formula; symmetry; case; method; remark; calculated band gap [eV]
cubic Mo4Cr3AlNb8; Pm-3m; in the unit cell of Nb8Ta3AlMo4; DFT-r2SCAN; -; 0.00
hexagonal SrHOCl; P6_3mc; -; DFT-HSE06; -; 6.55
Mg3Hg2Se2Te3; Imm2; -; DFT-HSE06; -; 1.45
rhombohedral CrTa3Zr2; R-3m; in the unit cell of Zr2V3Cr; DFT-PBEsol; -; 0.00
PtPd2Al; P4/mmm; -; LAK; -; 0.00
C14 Cr2Ti; -; -3% biaxial strain parallel to (0001); WC; -; 0.00
Sr3Y2MoO9; P-3m1; on the lattice of Ba3Y2MoO9; B1WC; -; 3.16
triclinic C12H12Cl4CuN2; P-1; -; PBEsol+DMFT; -; 1.32
rhombohedral TaCr3Cu2S8; R-3m; parallel spins; DFT (LDA); -; 0.00
orthorhombic HgZn3Ca3; Imm2; -; SOGGA11; -; 0.00
tetragonal WTa2Ge2; P4/mbm; -1.5% biaxial strain parallel to (001); DFT-HSE06; -; 0.00
CrIr7; Fm-3m; -1.5% biaxial strain in the (111) plane; DFT-HSE06; -; 0.00
orthorhombic AlGa2N2P; Imm2; +1% biaxial strain parallel to (010); DFT-r2SCAN; -; 0.56
rhombohedral RhNaSe2; R-3m; -; PBEsol+DMFT; -; 0.95
BaLaNiSbO6; Cm; at 8 GPa; GW (G0W0 from HSE06); doubtful: the step to a band edge, which was taken from another method's bands, may not hold here; 4.66
monoclinic SnBePAs; Cc; -; DFT-r2SCAN; -; 1.01
monoclinic HfAg2Se3; C2/m; at a pressure of 2 GPa; DFT-PBEsol; -; 0.56
CdZrSi2O7; C2; -; QSGW; -; 7.14
monoclinic Co7Ti2; C2/m; -; DFT-PBEsol; doubtful: it relaxed to a cell whose proportions differ from the given one's by over 8%; 0.00
SrFeCr2O8; P-3m1; -2% uniaxial strain along [11-20]; DFT-HSE06; -; 0.00
orthorhombic AlNbHf2; Cmcm; -3% [001] uniaxial strain; DFT-HSE06; -; 0.00
monoclinic C9H3Cl2NO2S; C2/c; at a pressure of 3 GPa; DD-r2SCANH; -; 4.79
Au2ZnSiS4; I-4; -; DD-RSH-CAM; -; 1.89
Ga2In2Se3Te3; P2/m; -; HSE06+D3(BJ); -; 0.00